Calculated properties

Crystal  System  Theory  Remark  Result
AlBr3 adsorbed on bare Cu(111)  coverage 1.14 per nm², intact  rev-vdW-DF2  -  length of the shortest adsorbate-to-surface Al-Cu bond 2.44 Å
gaseous CClBr  name: bromochloromethylene  binary-encounter-Bethe (BEB) theory on Hartree-Fock orbitals with an ωB97M-V threshold  not checked against measurements  kiz (Maxwellian, Te = 2 eV) 2.2e-16 m³/s; kiz (Maxwellian, Te = 3 eV) 1.9e-15 m³/s; kiz (Maxwellian, Te = 5 eV) 1.2e-14 m³/s; kiz (Maxwellian, Te = 10 eV) 6.3e-14 m³/s
free-standing Hf0.5Zr0.5O2 slab (parent phase: polar orthorhombic Pca21, orientation: (111), cation layers: 4)  polar axis c, Hf and Zr in alternate planes, with 1 × (F⁻ added on the positive face and O replaced by F on the negative face) per 45 Å² cell  one-shot HSE06 on r2SCAN+rVV10 orbitals and geometries  not checked against measurements; the k-mesh can miss a band edge  electron affinity of the P+ face measured from the bulk EC 2.60 eV; E_vac − E_CBM(bulk) at the negative polar face 2.22 eV
180° domain wall on (110) in polar orthorhombic (Pca21) Hf0.5Zr0.5O2  with the tetragonal pattern reversed and the polar layers shifted by half a cell, cations ordered in planes that alternate along c  HSE06 on r2SCAN+rVV10 geometries  not checked against measurements; the cell's two walls differ  domain wall energy density 738.9 mJ/m²; coherent domain-wall motion barrier per step, with O kept in its cation tetrahedron 136.6 mJ/m²